formula; space group; case; theory; result
Ge2 Mg1 Ru2; #139; (100) surface, film thickness 4.2 Å; HSE06; work function 4.5 eV
scheelite CaWO4; -; (101) surface, film thickness 14.2 Å; HLE17; ionization energy 7.8 eV